{"formula": "ordered Si0.1Ge0.9", "sg": "No. 8", "xc": "r²SCAN", "mean Si-site bond distance (CN = 4) [Å]": 2.412}